When the Mo$_{Fe}$ defect (site 1 of 3) in Fe$_{5}$Ge$_{3}$ (space group No. 15) (1 in 20) is calculated with r2SCAN meta-GGA, the density of states within about 0.4 eV of the Fermi energy is 0.547 states/eV per atom, the spin polarization near the Fermi level is -33.52 %, the total magnetization of the cell is 46.68 μ_B and the max. atomic spin moment m$_{s}$ is 2.747 μ_B.

When the Zr$_{i}^{0}$ defect in V$_{2}$Zr$_{3}$Ge$_{3}$ (space group No. 193) (32-atom cell) is calculated with r2SCAN meta-GGA, the density of states within about 0.4 eV of the Fermi energy is 0.570 states/eV per atom.

When the Hf$_{Ba}$ defect (20-fold site) in Pt$_{3}$Ba (space group No. 12) (1 in 9) is calculated with HSE06 hybrid DFT, the density of states within about 0.4 eV of the Fermi energy is 0.453 states/eV per atom.

We ran BEEF-vdW on CaZrIr4Si4 (space group P4/mmm) and found that its density of states within about 0.4 eV of the Fermi energy is 0.310 states/eV per atom.

When GaAl$_{2}$Ir$_{3}$Sr$_{3}$Ba$_{3}$ (space group No. 8) is calculated with DFT (PBEsol), the density of states within about 0.4 eV of the Fermi energy is 0.836 states/eV per atom, the VRH shear modulus G is 7.38 GPa, the polycrystalline Young's modulus (Hill) is 20.09 GPa, the largest normal-mode wavenumber at the simulation cell's Brillouin-zone center is 329.8 1/cm, the enthalpy of mixing ΔH$_{mix}$ from the R3m end members BaSrIrGa and BaSrIrAl is -1.153 meV atom⁻¹ and the polycrystalline Poisson's ratio ν (Hill average) is 0.362.

When the V$_{Hf}^{0}$ defect (14-fold site) in CoHf$_{3}$ (space group No. 63) (24-atom cell) is calculated with HSE06 hybrid DFT, the density of states within about 0.4 eV of the Fermi energy is 0.837 states/eV per atom.

We ran rMS-RPBEl on Co$_{7}$Rh$_{2}$Ru$_{3}$ (space group No. 156) and found that its density of states within about 0.4 eV of the Fermi energy is 1.006 states/eV per atom, its spin polarization near the Fermi level is -16.59 % and its max. atomic spin moment m$_{s}$ is 1.895 μ_B.

We ran mTASK on a neutral Fe vacancy (next to 4 Fe and 4 Mn) in MnFe2Al (space group F-43m) (32-atom cell) and found that its density of states within about 0.4 eV of the Fermi energy is 0.576 states/eV per atom, its spin polarization near the Fermi level is -13.12 %, its total magnetization of the cell is 28.61 μ_B and its max. atomic spin moment m$_{s}$ is 3.810 μ_B.

We ran DFT-LDA on the N$_{i}^{0}$ defect in AgLa$_{4}$Mg$_{3}$ (space group No. 123) (32-atom cell) and found that its density of states within about 0.4 eV of the Fermi energy is 0.921 states/eV per atom.

We ran r2SCAN+SOC on the Ca$_{Ba}$ defect in Nb$_{5}$Ba$_{2}$O$_{9}$ (space group No. 123) (1 in 4) and found that its density of states within about 0.4 eV of the Fermi energy is 0.168 states/eV per atom.

When ZrHf$_{3}$Se$_{3}$Te$_{5}$ (space group No. 156) is calculated with rev-vdW-DF2, the density of states within about 0.4 eV of the Fermi energy is 0.201 states/eV per atom.

We ran DFT (PBEsol) on W3SiO8 (space group C222) and found that its density of states within about 0.4 eV of the Fermi energy is 0.294 states/eV per atom and its enthalpy of mixing ΔH$_{mix}$ from the I41/amd end members WO$_{2}$ and SiO$_{2}$ is 78.42 meV atom⁻¹.

We ran vdW-DF-C09 on ZrHfSc$_{6}$Mg$_{4}$ (space group No. 139) and found that its density of states within about 0.4 eV of the Fermi energy is 1.105 states/eV per atom and its enthalpy of mixing ΔH$_{mix}$ from the P4/mmm end members Mg$_{2}$Sc$_{3}$Hf and Mg$_{2}$Sc$_{3}$Zr is 1.108 meV atom⁻¹.

We ran r2SCAN meta-GGA on the V$_{Pt}^{0}$ defect in Pd$_{3}$Pt$_{3}$GeSi$_{2}$ (space group No. 143) (27-atom cell) and found that its density of states within about 0.4 eV of the Fermi energy is 0.231 states/eV per atom.

When V6Cr5In (space group Immm) is calculated with HSE06 hybrid DFT, the density of states within about 0.4 eV of the Fermi energy is 0.553 states/eV per atom.

We ran r2SCAN meta-GGA on the V$_{Ta}^{0}$ defect in SnTaTi$_{2}$ (space group No. 131) (32-atom cell) and found that its density of states within about 0.4 eV of the Fermi energy is 1.249 states/eV per atom.